First-principles data

Fe2NF in P-4m2, at 5 GPa by GGA-PBEsol → net magnetic moment 0.72 μB per atom
ZrVCSi in R3m by r²SCAN → net magnetic moment 0.19 μB per atom
CoNiSi in F-43m, cell parameters taken from PtNiSi by GGA-PBE → net magnetic moment 0.59 μB per atom
NiMo in Pm-3m, cell parameters taken from NiFe by PW91 → net magnetic moment 0.00 μB per atom
Cr4Tl13Si4 in Imm2 by GGA-PBE → net magnetic moment 0.00 μB per atom
Ca2TiFeO6 in P4/mmm by WC → net magnetic moment 0.33 μB per atom
ReTiMo2Te8 in Pmm2 by optB86b-vdW → net magnetic moment 0.01 μB per atom
LaYCo4P4 in C2/m, spins ferromagnetic by LDA (VWN) → net magnetic moment 0.26 μB per atom
rhenium ditelluride in Pa-3, (110)-plane biaxial strain: -0.8% by GGA-PBE → net magnetic moment 0.24 μB per atom
Pt2CoNi in I-4m2 by GGA-PBE → net magnetic moment 0.80 μB per atom
chromium nitride in I4/mmm, (100)-plane biaxial strain: +1.2% by GGA-PBEsol → net magnetic moment 0.00 μB per atom
Sc2V2GeSi in P4mm by WC → net magnetic moment 0.14 μB per atom
MnZn in Pm-3m by r²SCAN (remark: not the ground state) → net magnetic moment 1.87 μB per atom
trichromium silicide in Fm-3m, (110)-plane biaxial strain: +2% by MS2 (remark: doubtful) → net magnetic moment 0.50 μB per atom
Mo4AlS8 in F-43m, +1.5% biaxial strain in the (001) plane by HSE → net magnetic moment 0.08 μB per atom
CrMnSe2 in Imm2 by r²SCAN → net magnetic moment 2.11 μB per atom
Tl4CuCrF8 in P4/mmm by PBE+U → net magnetic moment 0.27 μB per atom
MnNi2O3 in P-3m1 by LDA → net magnetic moment 1.10 μB per atom
Li2Co3NbO8 in P6_3mc by PBE+U → net magnetic moment 0.00 μB per atom
BePr3PSe4 in P-43m, P = 1 GPa by GGA-PBEsol → net magnetic moment 0.67 μB per atom
Rb2Co3ZrF12 in R-3m by PBE+U → net magnetic moment 0.17 μB per atom
Hf3V2N5 in Immm by r²SCAN → net magnetic moment 0.46 μB per atom
Ti3Mo in Fm-3m by LDA (VWN) → net magnetic moment 0.00 μB per atom
Mn6SiSnC2 in P4/mmm by LDA (VWN) → net magnetic moment 0.55 μB per atom